formula, symmetry, system, method, remark, distance from the vacancy to the nearest In atom [Å], d(vacancy–In) for the 2nd nearest In [Å], radial distance r from the vacancy centre (3rd nearest In atom) [Å], distance from the vacancy site to the 4th closest In atom [Å]
bixbyite indium(III) oxide, Ia-3, "O vacancy, electrically neutral", r2SCAN, a lower structure may have been missed; this charge state may not be the stable one, 2.08, 2.20, 2.29, 2.31